First-principles data

r2SCAN+rVV10 predicts that CsTlRuO4 (space group I-4) has an effective mass of electrons in the (001) plane of 7.0 m0.

r2SCAN gives monoclinic Pd3NbMg2Sb3 (space group Cc, monoclinic) an electron effective mass me* at 10° to [101] of 0.89 m0, a me*[010] of 1.4 m0 and an electron effective mass me* at 10° to [10−1] of 1.9 m0.

r2SCAN+rVV10 gives monoclinic SnCa5Se6 (space group C2/m, monoclinic) an electron effective mass me* at 2° to [101] of 0.41 m0, a me*[010] of 0.42 m0 and an electron effective mass me* at 2° to [10−1] of 0.47 m0.

r2SCAN+rVV10 gives tetragonal TlRb4Br5 (space group I4/m, tetragonal) a c-axis electron effective mass of 0.21 m0.